DFT results

spinel MgSc2S4, anion: S
functional: r2SCAN meta-GGA
ΔE_rxn for hydrolytic decomposition yielding H2S: -0.64 eV per H₂O

Nb2RuB2 (niobium ruthenium boride) (P4/mnc), Li interstitial defect
functional: r2SCAN meta-GGA
Li binding energy (one added atom): -4.88 eV
insertion voltage V_ins (one Li atom added): -4.88 V
excess volume of the cell with one added Li atom over the pristine cell: 9.8 Å³
ΔM_tot of the cell on adding one Li atom: 0.00 Bohr magnetons

Ba8Sr8Ca7ZnMo8O48 (F-43m)
functional: r2SCAN meta-GGA
magnetic moment per atom: 0.00 μB per atom

HgGa4As4S (I-4)
functional: r2SCAN meta-GGA
mean atomic volume: 23.4 Å³ per atom

YZr2Ga (Cmcm)
functional: r2SCAN meta-GGA
mean atomic volume: 23.7 Å³ per atom

Hf2CN (R-3m), Zn interstitial defect
functional: r2SCAN meta-GGA
remark: with one N atom pushed out of its site
insertion voltage V_ins (one Zn atom added): -3.99 V
excess volume of the cell with one added Zn atom over the pristine cell: 23.2 Å³

Se2O5(100) surface (P2_1/c)
functional: r²SCAN+rVV10
surface energy γ: 0.13 J m-2

YIrSi (yttrium iridium silicide) (P2_13)
functional: r2SCAN meta-GGA
charge-current spin polarization Pj (majority spin positive): 0.00 %
minimum plasma frequency over all directions: 2.81 eV
max. eigenvalue of the ωp tensor: 2.81 eV
ρ0λ: 31.9 10⁻¹⁶ Ω m²
ρλ along the best axis: 31.9 10⁻¹⁶ Ω m²
resistivity times electron mean free path along the axis where the product is largest: 31.9 10⁻¹⁶ Ω m²